orthorhombic Ti2RhCu3 (space group #70) | r²SCAN | energy of formation: -0.26 eV/atom
orthorhombic CuInZrTe2S (space group #63) | r²SCAN | energy of formation: -0.79 eV/atom
monoclinic In2SBr (space group #12) | r2SCAN+rVV10 | energy of formation: -0.68 eV/atom
tetragonal BaNi2In2 (space group #129) | r²SCAN | energy of formation: -0.20 eV/atom
orthorhombic Sc6Fe2Ge (space group #71) | r²SCAN | energy of formation: -0.23 eV/atom
tetragonal Ba2Ni4Ga3Ge (space group #115) | r²SCAN | energy of formation: -0.31 eV/atom
monoclinic La3Pd2Sn4 (space group #12) | r²SCAN | energy of formation: -0.90 eV/atom
orthorhombic Hf3Ag2In3 (space group #71) | r²SCAN | energy of formation: -0.16 eV/atom
triclinic C26H46Si2 (space group #2) | r2SCAN+rVV10 | energy of formation: -0.10 eV/atom
orthorhombic YbAl3AmO7 (space group #35) | r²SCAN | energy of formation: -3.32 eV/atom
orthorhombic VW2 (space group #69) | r²SCAN | energy of formation: -0.07 eV/atom
CsAgWS4 (space group P21/m) | r2SCAN+rVV10 | energy of formation: -0.78 eV/atom
orthorhombic MgPd3Ga (space group #63) | r²SCAN | energy of formation: -0.64 eV/atom
LiAm(CN2)2 (space group P21/m) | r²SCAN | energy of formation: -0.68 eV/atom
rhombohedral Ag7Hf6F31 (space group #148) | r²SCAN | energy of formation: -3.18 eV/atom
Dy2TmN3 (space group P-3m1) | r²SCAN | energy of formation: -2.04 eV/atom
C4O4N4Cl2 (space group P21/c) | r2SCAN+rVV10 | energy of formation: 0.11 eV/atom
monoclinic Sr8Sn2Si (space group #12) | r²SCAN | energy of formation: -0.44 eV/atom
YFeIn4 (space group Cmcm) | r²SCAN | energy of formation: -0.20 eV/atom
Mg5VRh6 (space group Cmmm) | r²SCAN | energy of formation: -0.53 eV/atom
monoclinic HfTiSi2 (space group #11) | r²SCAN | energy of formation: -0.81 eV/atom
CaZnAl (space group C2/m) | r²SCAN | energy of formation: -0.34 eV/atom
rhombohedral NaZr2V3O12 (space group #167) | r²SCAN | energy of formation: -2.94 eV/atom
tetragonal NaPbPdF6 (space group #102) | r²SCAN | energy of formation: -2.16 eV/atom